## gaseous HfCp2Br2, name: dibromobis(cyclopentadienyl)hafnium
ωB97X-D3(BJ) results
cyclopentadienyl–hafnium–cyclopentadienyl angle: 129 degrees